We ran DFT-HSE06 on a neutral Ca interstitial in K2CaSn2S4 in C2/m (27-atom cell) and found that its calculated width of the largest electronic gap close to E_F is 1.626 eV and its calculated E_LUMO − E_HOMO is 1.626 eV. When K2NaSbO4 in I-4, no. 82 is calculated with MN12-SX, the calculated width of the largest electronic gap close to E_F is 4.464 eV and the calculated E_LUMO − E_HOMO is 4.464 eV. We ran MS1 on Sn substituting for Al in BaLaAlS4 in P21/m (1 in 4) and found that its calculated width of the largest electronic gap close to E_F is 1.534 eV and its calculated E_LUMO − E_HOMO is 0.361 eV. When vanadium incorporated on the niobium sublattice in rhombohedral KNbO3 (25% V) is calculated with PBE0, the calculated width of the largest electronic gap close to E_F is 4.610 eV and the calculated E_LUMO − E_HOMO is 4.610 eV.